optB88-vdW//rev-vdW-DF2 predicts that the surface reaction CH3OH* → CH2OH* + H* over Ir(211) in the presence of 1.6 adsorbed acac groups per nm² (1.82 nm² cell, acac: acetylacetonate) (remark: not checked against measurements; the layer has a lower arrangement that the search missed; the search may have missed a lower arrangement of the layer) has a reaction energy (each species adsorbed separately) of -0.45 eV.